Simulation summary

## silicon carbide in F-43m, compression ∥ [100], all other σij = 0
r²SCAN results
true stress in compression at 12% strain: 32.7 GPa
true stress in compression at 14% strain: 36.5 GPa
true stress in compression at 16% strain: 40.1 GPa
true stress in compression at 18% strain: 43.6 GPa
true stress in compression at 20% strain: 47.2 GPa
true stress in compression at 22% strain: 50.8 GPa

## ZnO in P63mc, wurtzite structure, in compression along [2-1-10], other stresses relaxed
r²SCAN results
remark: past the first instability in r2SCAN
true stress in compression at 26% strain: 72.4 GPa
true stress in compression at 28% strain: 88.1 GPa
true stress in compression at 30% strain: 106.5 GPa